DFT results

| formula | space group | case | functional | remark | result |
|---|---|---|---|---|---|
| 4H-SiC | P63mc | Mg on C's site, 4H polytype, quasi-cubic (k) C site, neutral, Mg relaxed off the site, like an interstitial beside a vacancy, 1e20 defects/cm³, averaged over directions | r2SCAN + T-matrix and Boltzmann transport | this method missed its lab check | lattice thermal conductivity at 300 K with defect scattering from the mass difference only 390 W/m·K; LTC at 300 K with the defect modelled solely by changes in interatomic force constants 168 W/m·K |
| aluminum nitride AlN | - | Ta_i center, 1×10²⁰ cm⁻³ of defects in the +5 charge state, neglecting phonon-carrier scattering | r2SCAN + T-matrix and Boltzmann transport | this method missed its lab check on dopants that give free carriers; the defect's scattering is probably a little low | phonon thermal conductivity normal to the c-axis at 300 K 72.6 W/m·K; κ_ph(300 K) along c 68.1 W/m·K |